Ag2HgSiS4 (Pmn2_1), S-on-Si antisite defect by HSE06 hybrid DFT => transition level above valence band (+2/+1) 0.51 eV, transition level below conduction band (+2/+1) 1.14 eV, transition level above valence band (+1/0) 0.72 eV, transition level below conduction band (+1/0) 0.94 eV
Fe0.25In1.75O3 (R-3c), substitutionally disordered alloy by r2SCAN+U => mean nearest neighbour distances (Fe–O) 2.09 Å, mean nearest neighbour distances (In–O) 2.19 Å